Compound	Symmetry	System	Functional	Result
ZrTe3	P2_1/m, no. 11	ultrathin sheet, 1-layer	DFT-LDA	density of states within about 0.2 eV of the Fermi energy 0.312 states/eV per atom
Ru2CoCuAl4	-	(110)-oriented slab, roughly 8 Å in thickness, outermost Al sites occupied by Ni	HSE	density of states within about 0.2 eV of the Fermi energy 0.270 states/eV per atom; spin polarisation near the Fermi level -20.87 %; max. atomic spin moment m_s 1.931 μB